Formula	Symmetry	System	Theory	Remark	Dislocation binding energy for a Fermi level 0.97 eV above the valence band maximum, positive if attractive [eV]	Dislocation binding energy for a Fermi level 1.89 eV above the valence band maximum, positive if attractive [eV]
SiC	P63mc	Mo on Si's site at the threading edge (a-type) dislocation, 4H polytype, Burgers vector 1/3⟨11-20⟩, line along [0001], glide plane (1-100), lowest core structure found, one defect per 10.1 Å of line	HSE06 on r2SCAN geometries	the same calculation in r2SCAN missed its lab check in Si; may not be converged with the cell's size; a better reconstructed core would probably bind less	3.50	4.01